Simulation summary

compound  space group  case  functional  remark  result  experimental value
Sr3Rh2  Cmmm  -  r2SCAN  -  root-mean-square band velocity at EF 3.69 10⁵ m/s; Drude plasma frequency for E ∥ a 3.02 eV; ħω_p,b 2.36 eV; plasma frequency for light polarized along c 2.40 eV  -
Hf3Co8Cu  R3m  (01-18) surface  r2SCAN  -  surface energy γ 2.5 J/m2  -
Zn3BeTe4  P-43m  -  HSEsol  -  clamped-ion dielectric permittivity ε(∞) 7.32; lowest zone-centre optical mode frequency 60 cm-1; max. Gamma-point phonon frequency (incl. LO/TO splitting) 445 cm-1  -
YInTe2  R-3m  -  r2SCAN  -  density 5.59 g/cm3; formation energy with respect to competing phases 22 meV atom⁻¹; cohesive energy Ec 3.92 eV atom⁻¹  -
zinc telluride  -  -  r2SCAN  -  lattice thermal conductivity along the a axis at 300 K from the Boltzmann transport equation with r2SCAN 19.22 W/(m K); κ_lat,b (300 K, BTE, r2SCAN) 19.22 W/(m K); κL,c(300 K) from DFT (r2SCAN) + phonon BTE 19.22 W/(m K); r2SCAN BTE mean free path Λ50 at 50% thermal conductivity accumulation at 300 K 471.3 nm; directionally averaged lattice thermal conductivity κl at 300 K for a monoisotopic composition (Peierls–Boltzmann equation, r2SCAN) 20.06 W/(m K); 4ph scattering rate Γ_4ph normalised by the total rate for heat-carrying modes at 300 K (BTE with r2SCAN force constants) 23.0 %  thermal conductivity = 0.18 W/(cm K) (300 K, lattice part), thermal conductivity = 0.18 W/(cm K), or 18 W/(m K) (cubic, 300 K)
SrNdCrO4  I4mm  -  HSE06  4f levels left out  theoretical Eg (direct) 3.98 eV  -
GdCu4In  F-43m  -  r2SCAN, with independent particles  -  film k at 365 nm 2.76; refractive index n of the film at 365 nm 1.82  -
ScNiRhSi3  I4/mmm  -  phonons alone in r2SCAN, at 300 K  -  electron MFP at 300 K from r²SCAN 4.8 nm  -